First-principles data

DFT (LDA) run on B6C3SeS2, free-standing 2D crystal (remark: doubtful: it includes the strain energy of another functional's geometry) finished: ΔE_mix vs. isostructural 2D B2CSe and 2D B2CS = -11.35 meV per atom